DFT results

zinc-blende SiC, Ni(Si), charge state +2, free-carrier scattering neglected, defect concentration 1 × 10²⁰ cm⁻³ by HSE06 (partly with r2SCAN force constants) + T-matrix and Boltzmann transport (remark: the same calculation in r2SCAN missed its lab check on dopants that give free carriers; may not be converged in the phonon mesh; from a small supercell, whose images affect the defect strongly) => lattice thermal conductivity at 300 K (with only the defect's mass change) 324 W/(m K)